Calculated properties

amorphous Al2O3 with a surface OH density of 7.2 nm⁻², surface O atom (bonded to H, and to Si of the adsorbate; donating an H bond to O; 0.1 Å below the adsorbate-free surface's top heavy atom) beside reacted SiBr4 (split into Br3HOSi (with OH from the slab, with no bond to the surface) and Br (on Al)), coverage 0.90 per nm²
functional: r2SCAN ΔSCF on r2SCAN+rVV10 geometries
remark: its lab check passed, but had no case like this; one small patch, and a learned potential made the glass; the surface is metastable, as it has a lower form; other products may be lower
oxygen 1s ionisation energy referred to the adsorbate-free surface's vacuum level after calibration against a single measured line: 537.09 eV
XPS chemical shift of O 1s from the substrate component: 1.06 eV
O 1s CLS in the initial-state approximation, relative to the substrate peak: 0.67 eV
O 1s XPS shift due to final-state effects, measured from the substrate's own peak: 0.39 eV

InGaZnO4 in the amorphous phase, O atom (bonded to 2 In, 1 Ga and 1 Zn; 3.20 Å from the defect) at an O vacancy (charge 0; the missing O was bonded to 1 In, 1 Ga and 2 Zn; nearest metals Ga at 1.5 Å, Zn at 1.7 Å, In at 2.3 Å, Zn at 2.6 Å and Zn at 3.3 Å)
functional: r2SCAN meta-GGA
remark: such values missed their lab check; a learned potential made the glass; the sign means little, as η is near 1
¹⁷O quadrupolar coupling constant C_Q: 1.31 MHz
asymmetry parameter of the nuclear quadrupole interaction: 0.97

rutile TiO2 supercell (8 formula units) with 1 Al substituting for Ti and 1 F for O, lowest arrangement found, (110) film at +2% biaxial strain, space group P1, the ideal rutile cell's axes a ≤ b, single domain at 0 K and fixed strain
functional: DFT (PBEsol)
remark: the same calculation in r2SCAN+rVV10 missed its lab check; the cell is polar, so this may be a frozen ferroelectric's response; undoped rutile TiO2 comes out much too soft
out-of-plane ε_r between E = −1 and +1 MV/cm: 84.2
change in out-of-plane polarization from 0 to 1 MV/cm, for the stiffer sign of the field: 5.68 μC cm⁻²
stored energy density at an out-of-plane field of 1 MV/cm in the stiffer direction: 2.71 J/cm³

α-cristobalite SiO2(101) with 4.9 single silanols per nm², etch step (*O)3SiH + H2O(g) → (*O)2SiH(OH) + *OH (H2O breaking the Si-O back bond), 1.63 nm² cell
functional: r2SCAN+rVV10
remark: this method missed its lab check on barriers
energy barrier from the adsorbed state: 1.83 eV
energy of the TS referenced to the separated reactants: 1.17 eV
E_a,rev: 0.80 eV

gaseous RuOI2, name: diiodooxoruthenium
functional: binary-encounter-Bethe (BEB) theory on Hartree-Fock orbitals with an ωB97M-V threshold
remark: not checked against measurements; Hartree-Fock's electronic state may differ from DFT's; a ground state's spin is unsure
total electron ionization (EI) cross-section maximum: 15.1 Å²
electron energy at which the ionization cross section peaks: 64 eV

clean AlAs(110), reaction In(CH3)3(g) → In(CH3)2* + CH3* (dissociative adsorption; In(CH3)2 goes to the As atom and CH3 to the Al atom) at two bonded surface atoms (bare Al and bare As), 1.36 nm² cell
functional: r2SCAN+rVV10
In-As bond length of the newly formed bond in the product: 2.64 Å
C-Al bond length of the newly formed bond in the product: 1.96 Å

Mg-Si co-doped wurtzite AlN with 16.7% Mg and 16.7% Si on the cation sites, (0001) film at +2% biaxial strain, one quasi-random Al32Mg8Si8N48 cell
functional: HSE06 on r2SCAN+rVV10 geometries
remark: this method missed its lab check
calculated band gap (counting any defect levels): 4.14 eV

bare RuAl(110), surface Ru atom (bonded to 6 Al and 4 Ru, and to N of the adsorbate; level with the adsorbate-free surface's top heavy atom; one of 2 alike) beside reacted NF3 (split into N (on Al and Ru) and 3 × F (on Al and Ru)), coverage 1.00 per nm²
functional: RPBE ΔSCF on r2SCAN+rVV10 geometries
remark: its lab check passed, but had no case like this; its calibration, in a metal, may not carry over; other products may be lower
Ru 3d5/2 core-level binding energy (CLBE, Fermi-level reference, aligned to one measured peak): 279.32 eV

CCH2CH2CO/Ru(0001) adsorption system
functional: rev-vdW-DF2
q_Bader(ads): -0.76 e
adsorbate-induced work function change, one adsorbate per 1.02 nm²: -0.61 eV
maximum harmonic vibrational wavenumber of the adsorbate: 2977 cm⁻¹

amorphous In-Ga oxide (In:Ga = 1:2), O vacancy holding one H (charge 0; with one electron trapped on metals)
functional: HSE06 on r2SCAN geometries
remark: not checked against measurements; a learned potential made the glass; such forms are almost never the stable ones; some sites may ionize in a larger cell
standard deviation of the full EPR spectrum due to In, Ga and H hyperfine coupling, averaged over 7 sites: 458.7 mT
second-moment width √M_2 of the whole EPR spectrum from In, Ga and H hyperfine couplings (lowest of 7 sites): 153.5 mT
maximum standard deviation of the full EPR spectrum due to In, Ga and H hyperfine coupling among 7 sites: 937.1 mT
spread in overall ESR rms width from combined In, Ga and H hfs (1σ over 7 sites): 345.9 mT

bcc Mo(110) / Ca-terminated CrB-type CaSi(010) junction, listed from the bottom up, matched at 15:6 surface cells, strained by up to 0.5%, each crystal's close-packed rows turned from the last one's by 19°
functional: DFT (PBEsol)
remark: the same calculation in r2SCAN missed its lab check; an idealized interface; a lower structure may exist
work of adhesion of CaSi on Mo: 1.71 J/m²

gaseous SeH(vinyl), name: hydrido(vinyl)selenium
functional: ωB97M-V//ωB97X-D3(BJ)
E(cation, optimized) − E(cation, neutral geometry): -0.10 eV

decomposition of adsorbed Rh(CH3)(CO)2 to adsorbed Rh(CO)2 and adsorbed CH3 on the Rh(211) surface
functional: harmonic transition-state theory on rev-vdW-DF2
remark: this method missed its lab check on barriers
log10 k_f(200 °C) in s⁻¹: 12.6
log10 k_f(300 °C) in s⁻¹: 12.7
log10 k_f(400 °C) in s⁻¹: 12.7
log₁₀(k_−1/s⁻¹), reverse step, per site with θ = 1 for each reacting adsorbate, T = 300 °C: 10.1

clean Mo(110) surface, reaction MoO2Br2 → MoO2Br* + Br* at a full inhibitor layer of bis(dimethylamino)dimethylsilane (bound by SiMe2(NMe2)2 → SiC6H17N2* + ½ H2; 2.0 per nm²), less one molecule per cell,, 1.54 nm² cell
functional: optB88-vdW//r2SCAN+rVV10
remark: not checked against measurements; other bonds change too
reaction energy to the adsorbed products, relative to the separated reactants: -5.67 eV

Si-I, substitutional Mn (Mn(Si))
functional: DD-RSH-CAM
remark: less sure for a partly filled d or f shell; this method missed its lab check
transition level ε(0/-1) measured from the VBM: 0.68 eV
transition level ε(0/-1) measured down from the CBM: 0.41 eV
expt.: Si (Fd-3m): defect level below the conduction band 0.43 eV (for Mn, acceptor, substitutional Mn), defect level below the conduction band 0.43 eV (for Mn, acceptor, substitutional)

clean TiN(100), O atom (bonded to Ti of the surface) of reacted N2O (split into N2 (on Ti) and O (on Ti)), coverage 0.86 per nm²
functional: RPBE ΔSCF on r2SCAN+rVV10 geometries
remark: its lab check passed, but had no case like this; other products may be lower
O 1s core-level binding energy (CLBE, Fermi-level reference, aligned to one measured peak): 528.96 eV

Cl on the Ni site at the (110) twin boundary in MnP-type NiSi, substituting for Ni 1.9 Å from the boundary plane, one solute atom per 0.68 nm²
functional: r2SCAN meta-GGA
remark: not checked against measurements
solute binding energy relative to a substitutional site in bulk NiSi, negative if bound: -0.57 eV

polar o-phase of HfO2 (Pca2₁), (001) film at +2% biaxial strain, uniform polarization reversal with oxygen crossing the cation planes, through Pbcm
functional: r2SCAN+rVV10
remark: not checked against measurements
activation barrier for ferroelectric switching: 169.7 meV per formula unit
P_s = ΔP/2 along the c axis: 70.9 μC cm⁻²

the CsCl-type RuAl(110) / about 5 Å of melt-quenched TiN / CsCl-type RuAl(110) junction, mean of 3 small samples, listed from the bottom up, close-packed rows parallel
functional: r2SCAN meta-GGA
remark: this method missed its lab check; a learned potential made the glass; the film has reacted with the leads
minimum rigid work of separation over all cuts: 3.97 J/m²
relaxed work of separation at the weakest rigid cut: 2.43 J/m²

a single Mo adatom on Cu(111) with Ge in a quarter of its top layer
functional: DFT (PBEsol)
remark: not checked against measurements; the added element's arrangement is assumed
lowest hopping diffusion barrier: 0.108 eV

P in place of one Ti atom 4.2 Å below the Si-terminated C49-TiSi2(021) surface, axes a < c < b, P relaxes off the site
functional: rev-vdW-DF2
remark: the real surface would probably be partly covered by its own adatoms
z(P) − z(top atoms of clean surface): -3.62 Å
off-site relaxation distance of phosphorus: 0.82 Å
distance from the phosphorus atom to its nearest silicon neighbor: 2.26 Å
distance from the phosphorus atom to its nearest titanium neighbor: 2.68 Å
P Bader charge: -1.09 e
Δr_max (host atoms): 0.26 Å

TaO(OH)2–OTaO(OH)2 + H2O (aqueous Ta–O cleavage, Ta2O5 cluster model), 3 further explicit waters, in pure water, hydrolysis
functional: r2SCAN-D4/SMD//B3LYP-D4
remark: this method missed its lab check; the change with temperature is unreliable; the metal has fewer neighbors than in many solids, so may react far more easily than its film; the metal may hold too few waters; ωB97M-V's barriers on metals are below measured ones; forms with a further bridge, which can be much lower, were left out
base-10 logarithm of the per-bond Eyring rate (s⁻¹) in neat water at 80 °C: 3.5
base-10 logarithm of the per-bond Eyring rate (s⁻¹) in neat water at 160 °C: 5.2

CaPd2P2 (I4/mmm, #139), r2SCAN structure
functional: LAK
ballistic conductance per unit area across the (001) plane: 0.655 ×10¹⁵ S/m²
ballistic conductance per unit area across the (100) plane: 0.488 ×10¹⁵ S/m²
ballistic conductance per unit area across the (110) plane: 0.500 ×10¹⁵ S/m²
ballistic conductance per unit area across the (101) plane: 0.534 ×10¹⁵ S/m²
ballistic conductance per unit area across the (111) plane: 0.515 ×10¹⁵ S/m²

Al (Fm-3m, #225), substitutional Y (Al site) at the 1/2⟨110⟩ dislocation of 60° character, Burgers vector 1/2⟨110⟩, line along ⟨110⟩, glide plane (111), one defect per 8.5 Å of line
functional: RPBE on PBEsol geometries
remark: the same calculation in r2SCAN missed its lab check
dislocation binding energy E_b (E_b > 0 means attraction): 0.72 eV